First-principles data

We ran r²SCAN on Pt3Pd3Ti2 (P6_3/mmc, No. 194) and found that its ρph(300 K) along the best-conducting direction (r2SCAN) is 33.30 uOhm cm, its resistivity ratio of the least conductive to the most conductive direction at the r2SCAN level is 1.54, its phonon contribution to the resistivity at 77 K (Ziman formula, r2SCAN meta-GGA) is 5.27 uOhm cm, its relative temperature coefficient of the electron-phonon resistivity, d(ln ρ)/dT, at 300 K is 0.369 % per K, its r2SCAN Drude scattering time τ at 300 K is 57.6 fs and its r2SCAN plasma frequency is 1.50 eV.

When CuLuAs2 (P4/nmm, No. 129) is calculated with r²SCAN, the ρph(300 K) along the best-conducting direction (r2SCAN) is 15.66 uOhm cm.

We ran r²SCAN on Cu4KSe3 (P4/mmm, No. 123) and found that its ρph(300 K) along the best-conducting direction (r2SCAN) is 60.45 uOhm cm.

We ran r²SCAN on AuPd (I4_1/amd, No. 141) and found that its ρph(300 K) along the best-conducting direction (r2SCAN) is 3.34 uOhm cm, its resistivity ratio of the least conductive to the most conductive direction at the r2SCAN level is 1.23, its phonon contribution to the resistivity at 77 K (Ziman formula, r2SCAN meta-GGA) is 0.66 uOhm cm, its temperature coefficient of the phonon-limited resistivity at 300 K in r2SCAN is 0.350 % per K, its r2SCAN Drude scattering time τ at 300 K is 62.4 fs and its r2SCAN plasma frequency is 4.70 eV.

We ran r²SCAN on MgAg3Sn (Cmcm) and found that its ρph(300 K) along the best-conducting direction (r2SCAN) is 11.77 uOhm cm, its resistivity ratio of the least conductive to the most conductive direction at the r2SCAN level is 1.10, its phonon contribution to the resistivity at 77 K (Ziman formula, r2SCAN meta-GGA) is 2.63 uOhm cm, its temperature coefficient of the phonon-limited resistivity at 300 K in r2SCAN is 0.344 % per K, its r2SCAN Drude scattering time τ at 300 K is 11.0 fs and its r2SCAN plasma frequency is 6.03 eV.

We ran r²SCAN on AlAu2Zr3 (Fd-3m, No. 227) and found that its ρph(300 K) along the best-conducting direction (r2SCAN) is 201.14 uOhm cm.

When Sc3PS2 (Immm, No. 71) is calculated with r²SCAN, the ρph(300 K) along the best-conducting direction (r2SCAN) is 16.02 uOhm cm.

When Er3Cu2Ga3 (Cmcm) is calculated with r²SCAN, the ρph(300 K) along the best-conducting direction (r2SCAN) is 28.12 uOhm cm.

When Sn3Ru4Sc (I4/mmm, No. 139) is calculated with r²SCAN, the ρph(300 K) along the best-conducting direction (r2SCAN) is 4.80 uOhm cm, the resistivity ratio of the least conductive to the most conductive direction at the r2SCAN level is 1.21, the phonon contribution to the resistivity at 77 K (Ziman formula, r2SCAN meta-GGA) is 0.70 uOhm cm, the temperature coefficient of the phonon-limited resistivity at 300 K in r2SCAN is 0.369 % per K, the r2SCAN Drude scattering time τ at 300 K is 57.7 fs and the r2SCAN plasma frequency is 4.08 eV.

We ran r²SCAN on V5TaC4 (C2/m, No. 12) and found that its ρph(300 K) along the best-conducting direction (r2SCAN) is 45.67 uOhm cm.

We ran r²SCAN on D024 HfPd3 (P63/mmc) and found that its ρph(300 K) along the best-conducting direction (r2SCAN) is 10.20 uOhm cm.

When ZnNd3O (Cmcm, No. 63) is calculated with r²SCAN, the ρph(300 K) along the best-conducting direction (r2SCAN) is 83.73 uOhm cm.

When RhNiScSi3 (I4/mmm, No. 139) is calculated with r²SCAN, the ρph(300 K) along the best-conducting direction (r2SCAN) is 32.34 uOhm cm.

We ran r²SCAN on Zr4N3 (R-3m, No. 166) and found that its ρph(300 K) along the best-conducting direction (r2SCAN) is 48.56 uOhm cm, its resistivity ratio of the least conductive to the most conductive direction at the r2SCAN level is 1.52, its phonon contribution to the resistivity at 77 K (Ziman formula, r2SCAN meta-GGA) is 6.07 uOhm cm, its temperature coefficient of the phonon-limited resistivity at 300 K in r2SCAN is 0.422 % per K, its r2SCAN Drude scattering time τ at 300 K is 6.3 fs and its r2SCAN plasma frequency is 3.50 eV.

We ran r²SCAN on NiWB2 (Pnma, No. 62) and found that its ρph(300 K) along the best-conducting direction (r2SCAN) is 21.84 uOhm cm, its resistivity ratio of the least conductive to the most conductive direction at the r2SCAN level is 1.43, its phonon contribution to the resistivity at 77 K (Ziman formula, r2SCAN meta-GGA) is 3.57 uOhm cm, its temperature coefficient of the phonon-limited resistivity at 300 K in r2SCAN is 0.400 % per K, its r2SCAN Drude scattering time τ at 300 K is 17.2 fs and its r2SCAN plasma frequency is 3.36 eV.

When MgNd2Sb4 (P-4m2, No. 115) is calculated with r²SCAN, the ρph(300 K) along the best-conducting direction (r2SCAN) is 27.38 uOhm cm.

We ran r²SCAN on NbTaN (P4/nmm, No. 129) and found that its ρph(300 K) along the best-conducting direction (r2SCAN) is 16.69 uOhm cm.

When AgCuBa6 (P-31c, No. 163) is calculated with r²SCAN, the ρph(300 K) along the best-conducting direction (r2SCAN) is 113.27 uOhm cm.

We ran r²SCAN on Ta2La3N6 (I4/mmm, No. 139) and found that its ρph(300 K) along the best-conducting direction (r2SCAN) is 34.20 uOhm cm.

We ran r²SCAN on Hf5NbC6 (C2/m) and found that its ρph(300 K) along the best-conducting direction (r2SCAN) is 15.80 uOhm cm.

When ZrIr2Si (Cmcm, No. 63) is calculated with r²SCAN, the ρph(300 K) along the best-conducting direction (r2SCAN) is 30.05 uOhm cm.

We ran r²SCAN on HfZr4C5 (R-3m) and found that its ρph(300 K) along the best-conducting direction (r2SCAN) is 17.27 uOhm cm, its resistivity ratio of the least conductive to the most conductive direction at the r2SCAN level is 1.01, its phonon contribution to the resistivity at 77 K (Ziman formula, r2SCAN meta-GGA) is 0.95 uOhm cm, its relative temperature coefficient of the electron-phonon resistivity, d(ln ρ)/dT, at 300 K is 0.505 % per K, its r2SCAN Drude scattering time τ at 300 K is 25.7 fs and its r2SCAN plasma frequency is 3.31 eV.

When ScCuGa5 (P4/mmm) is calculated with r²SCAN, the ρph(300 K) along the best-conducting direction (r2SCAN) is 15.76 uOhm cm.

We ran r²SCAN on TaSc4N5 (Immm, No. 71) and found that its ρph(300 K) along the best-conducting direction (r2SCAN) is 30.18 uOhm cm.

When Al2Pd2La (P4/nmm, No. 129) is calculated with r²SCAN, the ρph(300 K) along the best-conducting direction (r2SCAN) is 41.04 uOhm cm.

When Ga4RuY2Si2 (I4/mmm, No. 139) is calculated with r²SCAN, the ρph(300 K) along the best-conducting direction (r2SCAN) is 36.08 uOhm cm.

We ran r²SCAN on Nd2NCl (P6_3/mmc, No. 194) and found that its ρph(300 K) along the best-conducting direction (r2SCAN) is 24.17 uOhm cm.

When Mo3B2 (P4/mbm) is calculated with r²SCAN, the ρph(300 K) along the best-conducting direction (r2SCAN) is 19.27 uOhm cm.

We ran r²SCAN on Al4PdLa2Ge2 (I4/mmm, No. 139) and found that its ρph(300 K) along the best-conducting direction (r2SCAN) is 33.51 uOhm cm.

When Ti5Sc3N8 (R-3m, No. 166) is calculated with r²SCAN, the ρph(300 K) along the best-conducting direction (r2SCAN) is 22.91 uOhm cm, the resistivity ratio of the least conductive to the most conductive direction at the r2SCAN level is 1.04, the phonon contribution to the resistivity at 77 K (Ziman formula, r2SCAN meta-GGA) is 1.81 uOhm cm, the temperature coefficient of the phonon-limited resistivity at 300 K in r2SCAN is 0.452 % per K, the r2SCAN Drude scattering time τ at 300 K is 7.6 fs and the r2SCAN plasma frequency is 5.26 eV.

When In3GeO6 (Cmc2_1, No. 36) is calculated with r²SCAN, the ρph(300 K) along the best-conducting direction (r2SCAN) is 24.47 uOhm cm.

We ran r²SCAN on Al3RhTb2 (R-3m, No. 166) and found that its ρph(300 K) along the best-conducting direction (r2SCAN) is 26.30 uOhm cm, its resistivity ratio of the least conductive to the most conductive direction at the r2SCAN level is 1.21, its Ziman resistivity ρe-ph at T = 77 K is 4.98 uOhm cm, its temperature coefficient of the phonon-limited resistivity at 300 K in r2SCAN is 0.363 % per K, its r2SCAN Drude scattering time τ at 300 K is 11.0 fs and its r2SCAN plasma frequency is 3.86 eV.